DFT results

r2SCAN run on Na₂CaHfS₄ (space group P2/m) finished: mean electron mass = 0.63 m_e